DFT results

r2SCAN+rVV10 gives PtS$_2$ (platinum disulfide) [P6$_3$mc] a calculated band gap E$_g$ of 1.09 eV. In experiments on PtS2 (P-3m1), the band gap is 0.95 eV.
DD-r2SCANH with spin-orbit coupling gives RbSbS2 [Cc] a calculated band gap E$_g$ of 3.40 eV.
GW (G₀W₀@r2SCAN) predicts that Sc$_2$Pt$_2$BiSb [F$\bar{4}$3m] (start: r²SCAN) has a calculated band gap E$_g$ of 0.19 eV.
r2SCAN+rVV10 predicts that AgAuGaAlTe$_4$ [I$\bar{4}$] has a calculated band gap E$_g$ of 0.74 eV.